{"formula": "InBi", "sg": "Fm-3m", "xc": "DFT (r2SCAN)", "density of states within about 0.2 eV of the Fermi level [states/eV per atom]": 0.624, "mean Fermi velocity [10⁵ m/s]": 10.86}
{"formula": "AlPd3", "sg": "Pm-3m", "xc": "hybrid DFT (HSE06)", "density of states within about 0.2 eV of the Fermi level [states/eV per atom]": 0.444, "mean Fermi velocity [10⁵ m/s]": 5.783}
{"formula": "BaCu4P2", "sg": "R-3m", "xc": "DFT-PBEsol", "density of states within about 0.2 eV of the Fermi level [states/eV per atom]": 0.274}
{"formula": "InAg2Sb", "sg": "P21/m", "xc": "DFT (r2SCAN)", "density of states within about 0.2 eV of the Fermi level [states/eV per atom]": 0.334}
{"formula": "WNi3AlGa", "sg": "P4mm", "xc": "DFT-PBEsol", "density of states within about 0.2 eV of the Fermi level [states/eV per atom]": 0.620}
{"formula": "PoCl2", "sg": "P4/mmm", "case": "initially P4/mmm", "xc": "DFT (r2SCAN)", "density of states within about 0.2 eV of the Fermi level [states/eV per atom]": 0.495, "mean Fermi velocity [10⁵ m/s]": 8.289, "elastic constant C11 [GPa]": 91.44, "elastic constant C13 [GPa]": 30.75, "elastic constant C33 [GPa]": 95.33}
{"formula": "PdO2F5", "sg": "P1", "case": "uniaxial strain ε = +2.4% along [001]", "xc": "DFT (LDA)", "density of states within about 0.2 eV of the Fermi level [states/eV per atom]": 0.686}
{"formula": "AuHgS", "sg": "Cmcm", "xc": "DFT-PBEsol", "density of states within about 0.2 eV of the Fermi level [states/eV per atom]": 0.526}
{"formula": "Ta6WPd", "sg": "I4/mmm", "xc": "AM05", "density of states within about 0.2 eV of the Fermi level [states/eV per atom]": 0.583}
{"formula": "Sn2GePb5", "sg": "Amm2", "xc": "rev-vdW-DF2", "density of states within about 0.2 eV of the Fermi level [states/eV per atom]": 0.238}
{"formula": "Rb2Sc2Bi2Te", "sg": "I4/mmm", "case": "in the unit cell of Rb2Sc2Bi2Se", "xc": "PBEsol+SOC", "density of states within about 0.2 eV of the Fermi level [states/eV per atom]": 0.197}
{"formula": "MoSi2-type Cr2Al", "case": "uniaxial strain ∥ [100]: +2%, transverse dimensions constant", "xc": "DFT (LDA)", "density of states within about 0.2 eV of the Fermi level [states/eV per atom]": 0.882, "mean Fermi velocity [10⁵ m/s]": 2.654}
{"formula": "Ge7C", "sg": "Pmm2", "case": "ε_biax = +3% in the (010) plane, all other strains zero", "xc": "OFR2", "density of states within about 0.2 eV of the Fermi level [states/eV per atom]": 0.073}
{"formula": "Ca2Li4Zn3Ga", "sg": "P-4m2", "xc": "TASK", "remark": "doubtful", "density of states within about 0.2 eV of the Fermi level [states/eV per atom]": 0.428}
{"formula": "Ir4HgGa3", "sg": "P4/mmm", "xc": "DFT (LDA)", "density of states within about 0.2 eV of the Fermi level [states/eV per atom]": 0.420}
{"formula": "C15 ZrFe2", "case": "ε_biax = -1.5% in the (001) plane, all other strains zero", "xc": "AM05", "density of states within about 0.2 eV of the Fermi level [states/eV per atom]": 0.985, "spin polarisation near the Fermi level [%]": -14.29, "largest spin moment on one atom [μB]": 1.608, "experiment": "unstrained ZrFe2 (MgCu2 type, Fd-3m): ordered moment = 1.56 μB (for Fe)"}
{"formula": "CoCuP", "sg": "F-43m", "case": "in the unit cell of CoCuAs", "xc": "DFT-PBEsol", "density of states within about 0.2 eV of the Fermi level [states/eV per atom]": 0.929, "mean Fermi velocity [10⁵ m/s]": 4.024, "shear modulus (Hill average) [GPa]": 46.29, "Young's modulus (Hill average) [GPa]": 119.7, "elastic constant C11 [GPa]": 147.2, "elastic constant C12 [GPa]": 70.91}
{"formula": "Co6N", "sg": "P-31m", "case": "nonmagnetic calculation", "xc": "vdW-DF-C09", "density of states within about 0.2 eV of the Fermi level [states/eV per atom]": 2.439}
{"formula": "UPdGa", "sg": "P-62m", "xc": "optB88-vdW+SOC", "density of states within about 0.2 eV of the Fermi level [states/eV per atom]": 1.646, "largest spin moment on one atom [μB]": 1.726, "largest orbital moment on one atom, in size [μB]": 1.918}
{"formula": "SrSiS3", "sg": "Pm-3m", "xc": "hybrid DFT (HSE06)", "density of states within about 0.2 eV of the Fermi level [states/eV per atom]": 0.271}
{"formula": "Hf2Ir3CuSi4", "sg": "P-4m2", "xc": "DFT (r2SCAN)", "density of states within about 0.2 eV of the Fermi level [states/eV per atom]": 0.513, "shear modulus (Hill average) [GPa]": 48.21, "Young's modulus (Hill average) [GPa]": 134.1, "elastic constant C11 [GPa]": 235.7, "elastic constant C12 [GPa]": 165.6, "elastic constant C13 [GPa]": 194.3}
{"formula": "PbCd2Se2Te", "sg": "P3m1", "xc": "SCAN+rVV10", "density of states within about 0.2 eV of the Fermi level [states/eV per atom]": 0.053}
{"formula": "Cr2Pd3Pt5", "sg": "Pm", "case": "spins ferromagnetic", "xc": "PBEsol+SOC", "density of states within about 0.2 eV of the Fermi level [states/eV per atom]": 1.296, "largest spin moment on one atom [μB]": 2.480, "largest orbital moment on one atom, in size [μB]": 0.083}
{"formula": "Y3Ni2Ag3", "sg": "P-62m", "case": "-1% (0001) biaxial strain", "xc": "DFT (LDA)", "remark": "doubtful: the average over energy may be far from the value at the Fermi level itself, and can even change the other way", "density of states within about 0.2 eV of the Fermi level [states/eV per atom]": 0.707}